DFT results

Crystal  System  Theory  Remark  Preferred charge state for a Fermi level at the Si valence-band edge [e]  Defect charge state with the Fermi level at the Si conduction band edge [e]
substitutional Au on the Si site near the Si(001) surface covered with Si4O5N2  3.4 Å deep in Si, measured from interface 1  TASK  one site in one model; shallow levels aren't counted  0.00  -1
interstitial Si near the interface of SiO2 on Si(001) (model 3)  5.4 Å into Si, measured from interface 1, 4 Si bonds (q = +2), 4 Si bonds (q = -1)  r2SCAN  one site in one model; shallow levels aren't counted; the defect moves or rebonds away from this site; its depth differs with its charge  2  0.00